formula & case & functional & remark & result \\
\hline
AlN & vacancy on the Al sublattice adjacent to a S-on-N substitution, charge -1, spin 1/2, about C1 symmetry, nucleus: Al with 4 N at 1.87 to 1.90 Å, 1.87 Å from the atom with the most spin & DFT-HSE06 & - & e²qQ/h of ²⁷Al 3.93 MHz; nuclear quadrupole coupling asymmetry η 0.66; site spin magnetisation (Voronoi-cell integration) 0.001 electrons; s-orbital spin population in the atom's PAW sphere -0.003 electrons; local p-channel spin population (PAW-sphere projection) -0.005 electrons; d contribution to the site's PAW-sphere spin magnetisation 0.005 electrons \\
theta-Al$_2$O$_3$ & Si-on-Al substitution adjacent to a Mg-on-Al substitution, charge -1, spin 1/2, on the Al site with 4 O at a mean 1.77 Å and the Al site with 6 O at a mean 1.93 Å, about C1 symmetry, nucleus: Al with 4 O at 1.77 to 1.82 Å, 2.56 Å from the atom with the most spin & DD-PBE0 on HSE06 geometries & this charge is never the stable one & e²qQ/h of ²⁷Al 5.45 MHz; site spin magnetisation (Voronoi-cell integration) 0.162 electrons \\